{"formula": "Cs2HfBr2Cl3I", "sg": "Fmm2", "xc": "PBEsol", "compression modulus [GPa]": 10}